DFT results

| Compound | Space group | Theory | Result |
|---|---|---|---|
| Ba4SrB3N6 | Im-3m | r²SCAN | interband ε2 (3 eV) 0.35; interband ε2 (5 eV) 1.2 |
| Co₅Mn | P4/mmm | r²SCAN | interband ε2 (3 eV) 17; interband ε2 (5 eV) 5.4 |
| Y3RuIr2 | P-3m1 | r²SCAN | interband ε2 (3 eV) 8.0; interband ε2 (5 eV) 12 |
| AlPt₅Fe₄ | P4/mmm | r²SCAN | interband ε2 (0.5 eV) 38; interband ε2 (0.75 eV) 24; interband ε2 (1 eV) 24; interband ε2 (1.25 eV) 22; interband ε2 (1.5 eV) 24; interband ε2 (2 eV) 25 |
| Pt₅As | C2/m | r²SCAN | interband ε2 (3 eV) 14; interband ε2 (5 eV) 8.0 |
| Ba3Pd4Ag2 | C2/m | r²SCAN | interband ε2 (0.5 eV) 9.5; interband ε2 (0.75 eV) 10; interband ε2 (1 eV) 9.0; interband ε2 (1.25 eV) 9.6; interband ε2 (1.5 eV) 11; interband ε2 (2 eV) 12 |
| Ru₅WTa₆ | Immm | r²SCAN | interband ε2 (3 eV) 28; interband ε2 (5 eV) 14 |
| ZnNi₃Y₂ | P6₃/mmc | r²SCAN | interband ε2 (0.5 eV) 54; interband ε2 (0.75 eV) 55; interband ε2 (1 eV) 44; interband ε2 (1.25 eV) 30; interband ε2 (1.5 eV) 29; interband ε2 (2 eV) 28 |
| SnZn₃Ni₄ | I4/mmm | r²SCAN | interband ε2 (3 eV) 7.2; interband ε2 (5 eV) 7.7 |
| Bi₄InMg₅ | C2/m | r²SCAN+rVV10 | interband ε2 (0.5 eV) 3.6; interband ε2 (0.75 eV) 5.1; interband ε2 (1 eV) 8.5; interband ε2 (1.25 eV) 9.1; interband ε2 (1.5 eV) 12; interband ε2 (2 eV) 26 |
| AuPtTe₄ | C2/m | r²SCAN+rVV10 | interband ε2 (0.5 eV) 94; interband ε2 (0.75 eV) 78; interband ε2 (1 eV) 59; interband ε2 (1.25 eV) 51; interband ε2 (1.5 eV) 38; interband ε2 (2 eV) 22 |
| Au2SiTe3 | Imm2 | r²SCAN+rVV10 | interband ε2 (0.5 eV) 30; interband ε2 (0.75 eV) 16; interband ε2 (1 eV) 8.9; interband ε2 (1.25 eV) 7.0; interband ε2 (1.5 eV) 9.0; interband ε2 (2 eV) 10 |
| Ca3Pd4As4 | Pmmm | r²SCAN | interband ε2 (0.5 eV) 41; interband ε2 (0.75 eV) 28; interband ε2 (1 eV) 19; interband ε2 (1.25 eV) 17; interband ε2 (1.5 eV) 14; interband ε2 (2 eV) 10 |
| CuSbTe | P2₁3 | r²SCAN | interband ε2 (3 eV) 13; interband ε2 (5 eV) 7.4 |
| MgY₃N | Pm3̄m | r²SCAN | interband ε2 (3 eV) 13; interband ε2 (5 eV) 4.2 |
| CuPt₆Nb | P4/mmm | r²SCAN | interband ε2 (3 eV) 19; interband ε2 (5 eV) 7.0 |